{"compound": "RuLi5O4", "space_group": "C2/m", "method": "r2SCAN", "bulk modulus B_0 [GPa]": 86}
{"compound": "MoTaC", "space_group": "C2/m", "method": "r2SCAN", "bulk modulus B_0 [GPa]": 272}
{"compound": "GeReO4", "space_group": "Cmmm", "method": "r2SCAN", "bulk modulus B_0 [GPa]": 255}
{"compound": "CuSbTe2", "space_group": "R-3m", "method": "r2SCAN+rVV10", "bulk modulus B_0 [GPa]": 65}
{"compound": "FeTa2B2", "space_group": "P4/mbm", "method": "r2SCAN", "bulk modulus B_0 [GPa]": 272}
{"compound": "Ti5B6", "space_group": "Cmmm", "method": "r2SCAN", "bulk modulus B_0 [GPa]": 226}
{"compound": "RuTiO4", "space_group": "I41/a", "method": "r2SCAN+U", "bulk modulus B_0 [GPa]": 252}
{"compound": "SnPb5O8", "space_group": "P2/m", "method": "r2SCAN+rVV10", "bulk modulus B_0 [GPa]": 46}
{"compound": "BaGe2P2", "space_group": "P42mc", "method": "r2SCAN", "bulk modulus B_0 [GPa]": 54}
{"compound": "Al6Cr8Th3YC6", "space_group": "Cm", "method": "PBEsol", "bulk modulus B_0 [GPa]": 138}
{"compound": "NiCa2N2", "space_group": "I4/mmm", "method": "r2SCAN", "bulk modulus B_0 [GPa]": 93}
{"compound": "OsCr2O6", "space_group": "P42/mnm", "method": "r2SCAN+U", "bulk modulus B_0 [GPa]": 237}
{"compound": "Sc3HfH8", "space_group": "Cmmm", "method": "r2SCAN", "bulk modulus B_0 [GPa]": 114}
{"compound": "Mn3La2BaN6", "space_group": "C2", "method": "r2SCAN", "bulk modulus B_0 [GPa]": 123}
{"compound": "Al3ZnFe2", "space_group": "I4122", "method": "r2SCAN", "bulk modulus B_0 [GPa]": 99}
{"compound": "Mn2CoAl", "space_group": "P42/mnm", "method": "r2SCAN", "bulk modulus B_0 [GPa]": 110}